DFT results

[r²SCAN+rVV10] bare C54-TiSi2(001), surface Si atom (bonded to 2 Si and 4 Ti, and to C of the adsorbate; 0.1 Å below the adsorbate-free surface's top heavy atom) beside intact adsorbed CH2, coverage 0.64 per nm² (remark: the thin slab distorts; the surface is metastable, as it has a lower form): shortest bond length Si-Si = 2.43 Å, longest bond length Si-Si = 2.44 Å, shortest bond length Si-Ti = 2.57 Å, longest bond length Si-Ti = 2.99 Å, bond length Si-C (to the adsorbate) = 1.94 Å